Calculated properties

With PBEsol + non-self-consistent spin-orbit coupling on rescaled r2SCAN geometries, we obtain for a substrate-free layer, 0.45 nm thick, parallel to the (100) plane of hafnium mononitride (Fm-3m, no. 225) (at 300 K, for charge transport in the [001] direction in a slab of 2 atomic planes) (remark: not checked against measurements) a ballistic conductance per unit width of 7.39 G₀/nm, a ballistic conductance per unit area of 1.28 ×10¹⁵ S/m², a ballistic conductance per unit area relative to bulk of 1.22 and a relative conductivity σ/σ_bulk (constant-τ approximation, same τ for both) of 0.851. With r²SCAN, we obtain for an O vacancy with added 2 H near the interface of SiO2 on Si0.75Ge0.25(001) strained to Si (0.3 Å from interface 1 on the Si0.75Ge0.25 side) (remark: one site in one model; not checked against measurements) a binding energy (positive if bound) relative to 2 separate atoms of interstitial H 8.3 Å into the Si0.75Ge0.25 (Fermi level at the VBM of Si0.75Ge0.25) of 3.01 eV, a binding energy (positive if bound) relative to 2 separate atoms of interstitial H 8.3 Å into the Si0.75Ge0.25 (Fermi level at mid-gap of Si0.75Ge0.25) of 3.43 eV and a binding energy (positive if bound) relative to 2 separate atoms of interstitial H 8.3 Å into the Si0.75Ge0.25 (Fermi level at the CBM of Si0.75Ge0.25) of 2.86 eV.